Computed values

Q: What does r2SCAN give for Br on N's site in GaAl7N8 (space group Cm) (an ordered alloy, on the 4b site with 3 Al + 1 Ga neighbours at a mean 1.90 Å)?
A: The distance between Br and its nearest neighbor Al in the +2 charge state is 2.33 Å, the Br displacement from the ideal lattice site, charge state +2 is 0.10 Å, the distance between Br and its nearest neighbor Al in the +1 charge state is 2.32 Å, the Br displacement from the ideal lattice site, charge state +1 is 0.14 Å, the distance between Br and its nearest neighbor Al in the 0 charge state is 2.33 Å and the Br displacement from the ideal lattice site, charge state 0 is 0.20 Å.